Simulation summary

BaIrPdO6 (space group P312), -1.6% (0001) biaxial strain by BLYP => calculated band gap 0.00 eV
C (space group Fd-3m), +3% biaxial strain in the (110) plane, other dimensions held by DFT (LDA) => calculated band gap 3.79 eV [observed: unstrained C (diamond, Fd-3m): band gap 5.5 eV (300 K)]